Simulation summary

PBEsol on rescaled r2SCAN geometries run on CuAl2 (I4/mcm), free-standing 0.8 nm thick (100) film, 8 atomic layers, both faces Al-terminated and cut 1.09 Å above the next Al layer, with 3.5 Cl atoms/nm² adsorbed in an ordered layer on the top face, 300 K, current along [010] (remark: not checked against measurements) finished: ballistic conductance per unit width = 8.38 G₀/nm, ballistic Landauer conductance per cross-sectional area G/A = 0.810 ×10¹⁵ S/m², specific ballistic conductance (G/A) divided by its bulk value = 0.849, conductivity relative to bulk at the same constant relaxation time = 0.707, ballistic conductance relative to the clean film along the same crystal direction = 1.06
RPBE on rescaled r2SCAN geometries run on TaN (P6̄m2, #187), freestanding 1.3-nm-thick (0001)-oriented thin film, 9 atomic layers, both faces Ta-terminated, with 6.7 O atoms/nm² adsorbed in an ordered layer on the top face, 300 K, current along [11-20] (remark: not checked against measurements; a slightly lower magnetic state may exist) finished: ballistic electrical conductance per unit width with a rigid -0.2 eV shift of the Fermi level = 8.91 G₀/nm, ballistic electrical conductance per unit width with a rigid -0.1 eV shift of the Fermi level = 8.81 G₀/nm, ballistic electrical conductance per unit width with a rigid +0.1 eV shift of the Fermi level = 6.55 G₀/nm, ballistic electrical conductance per unit width with a rigid +0.2 eV shift of the Fermi level = 5.25 G₀/nm
PBEsol on rescaled r2SCAN geometries run on TiSi2 (Fddd), free-standing 2.98 nm thick (001) film, with a the shortest axis and c the longest, 14 atomic layers, with 5.1 F atoms/nm² adsorbed in an ordered layer on the top face, 300 K, current along [1-10] (remark: not checked against measurements) finished: ballistic conductance per unit width = 17.7 G₀/nm, ballistic Landauer conductance per cross-sectional area G/A = 0.460 ×10¹⁵ S/m², specific ballistic conductance (G/A) divided by its bulk value = 0.737, conductivity relative to bulk at the same constant relaxation time = 0.559, ballistic conductance relative to the clean film along the same crystal direction = 0.976
PBEsol + non-self-consistent spin-orbit coupling on rescaled r2SCAN geometries run on OsAl (Pm-3m), free-standing 3.15 nm thick (100) film, 21 atomic layers, both faces Al-terminated, 300 K, current along [010] (remark: not checked against measurements) finished: ballistic conductance per unit width = 41.7 G₀/nm, ballistic Landauer conductance per cross-sectional area G/A = 1.03 ×10¹⁵ S/m², specific ballistic conductance (G/A) divided by its bulk value = 0.847, conductivity relative to bulk at the same constant relaxation time = 0.782
PBEsol + non-self-consistent spin-orbit coupling on rescaled r2SCAN geometries run on Pt2Al3 (P-3m1), free-standing 3.11 nm thick (0001) film, 30 atomic layers, both faces Al-terminated and cut 0.97 Å above the next Pt layer, 300 K, current along [1-100] (remark: not checked against measurements) finished: ballistic electrical conductance per unit width with a rigid -0.2 eV shift of the Fermi level = 20.5 G₀/nm, ballistic electrical conductance per unit width with a rigid -0.1 eV shift of the Fermi level = 19.6 G₀/nm, ballistic electrical conductance per unit width with a rigid +0.1 eV shift of the Fermi level = 17.1 G₀/nm, ballistic electrical conductance per unit width with a rigid +0.2 eV shift of the Fermi level = 16.3 G₀/nm
PBEsol + non-self-consistent spin-orbit coupling run on Pt (Fm3̄m, #225), freestanding 0.68-nm-thick (111)-oriented thin film, 3 atomic layers, with 7.5 O atoms/nm² adsorbed in an ordered layer on the top face, 300 K, current along [10-1] (remark: not checked against measurements) finished: ballistic conductance per unit width = 8.29 G₀/nm, ballistic Landauer conductance per cross-sectional area G/A = 0.947 ×10¹⁵ S/m², specific ballistic conductance (G/A) divided by its bulk value = 0.537, conductivity relative to bulk at the same constant relaxation time = 0.360, ballistic conductance relative to the clean film along the same crystal direction = 0.592
PBEsol + non-self-consistent spin-orbit coupling on rescaled r2SCAN geometries run on W (Im3̄m, #229), freestanding 1.12-nm-thick (110)-oriented thin film, 5 atomic layers, with 7 H atoms/nm² adsorbed in an ordered layer on the top face, 300 K, current along [001] (remark: not checked against measurements) finished: ballistic conductance per unit width = 13.9 G₀/nm, ballistic Landauer conductance per cross-sectional area G/A = 0.965 ×10¹⁵ S/m², specific ballistic conductance (G/A) divided by its bulk value = 1.08, conductivity relative to bulk at the same constant relaxation time = 0.766, ballistic conductance relative to the clean film along the same crystal direction = 0.860
RPBE on rescaled r2SCAN geometries run on NiSi (Pnma, #62), freestanding 3-nm-thick (010)-oriented thin film, 18 atomic layers, with 3.5 H atoms/nm² adsorbed in an ordered layer on the top face, 300 K, current along [001] (remark: not checked against measurements) finished: ballistic electrical conductance per unit width with a rigid -0.2 eV shift of the Fermi level = 13.6 G₀/nm, ballistic electrical conductance per unit width with a rigid -0.1 eV shift of the Fermi level = 13.9 G₀/nm, ballistic electrical conductance per unit width with a rigid +0.1 eV shift of the Fermi level = 13.5 G₀/nm, ballistic electrical conductance per unit width with a rigid +0.2 eV shift of the Fermi level = 14.0 G₀/nm
PBEsol + non-self-consistent spin-orbit coupling on rescaled r2SCAN geometries run on WSi₂ (I4/mmm, #139), freestanding 1.14-nm-thick (110)-oriented thin film, 5 atomic layers, with 5.6 O atoms/nm² adsorbed in an ordered layer on the top face, 300 K, current along [1-1-1] (remark: not checked against measurements) finished: ballistic electrical conductance per unit width with a rigid -0.2 eV shift of the Fermi level = 6.14 G₀/nm, ballistic electrical conductance per unit width with a rigid -0.1 eV shift of the Fermi level = 5.83 G₀/nm, ballistic electrical conductance per unit width with a rigid +0.1 eV shift of the Fermi level = 4.62 G₀/nm, ballistic electrical conductance per unit width with a rigid +0.2 eV shift of the Fermi level = 4.17 G₀/nm
PBEsol on rescaled r2SCAN geometries run on Al₂Au (Fm3̄m, #225), freestanding 3.12-nm-thick (111)-oriented thin film, 27 atomic layers, both faces Al-terminated and cut 0.87 Å above the next Au layer, 300 K, current along [1-21] (remark: not checked against measurements) finished: ballistic electrical conductance per unit width with a rigid -0.2 eV shift of the Fermi level = 24.1 G₀/nm, ballistic electrical conductance per unit width with a rigid -0.1 eV shift of the Fermi level = 23.1 G₀/nm, ballistic electrical conductance per unit width with a rigid +0.1 eV shift of the Fermi level = 23.0 G₀/nm, ballistic electrical conductance per unit width with a rigid +0.2 eV shift of the Fermi level = 22.5 G₀/nm
PBEsol + non-self-consistent spin-orbit coupling on rescaled r2SCAN geometries run on Ta₂N (P3̄m1, #164), freestanding 2.45-nm-thick (0001)-oriented thin film, 15 atomic layers, both faces Ta-terminated and cut 1.26 Å above the next N layer, 300 K, current along [11-20] (remark: not checked against measurements) finished: ballistic electrical conductance per unit width with a rigid -0.2 eV shift of the Fermi level = 20.4 G₀/nm, ballistic electrical conductance per unit width with a rigid -0.1 eV shift of the Fermi level = 18.7 G₀/nm, ballistic electrical conductance per unit width with a rigid +0.1 eV shift of the Fermi level = 16.7 G₀/nm, ballistic electrical conductance per unit width with a rigid +0.2 eV shift of the Fermi level = 16.2 G₀/nm
PBEsol on rescaled r2SCAN geometries run on NbP (I4₁md, #109), freestanding 1.84-nm-thick (100)-oriented thin film, 11 atomic layers, 300 K, current along [010] (remark: not checked against measurements; functionals differ widely on its moments; very sensitive to the Fermi level) finished: ballistic electrical conductance per unit width with a rigid -0.2 eV shift of the Fermi level = 8.00 G₀/nm, ballistic electrical conductance per unit width with a rigid -0.1 eV shift of the Fermi level = 6.72 G₀/nm, ballistic electrical conductance per unit width with a rigid +0.1 eV shift of the Fermi level = 4.90 G₀/nm, ballistic electrical conductance per unit width with a rigid +0.2 eV shift of the Fermi level = 4.99 G₀/nm